Computed values

zincblende SiC, Te-on-C substitution, q = +1, S = 1/2, n<sub>def</sub> = 1 × 10²⁰ cm⁻³, no scattering by free electrons or holes by r2SCAN + T-matrix and Boltzmann transport (remark: this method missed its lab check on dopants that give free carriers; the defect's scattering is probably a little low; leaves out scattering by the defect's spin or reorientation; may not be converged in the phonon mesh) => lattice thermal conductivity κ<sub>L</sub> at 300 K including only the force-constant perturbation of the defect 307 W m⁻¹ K⁻¹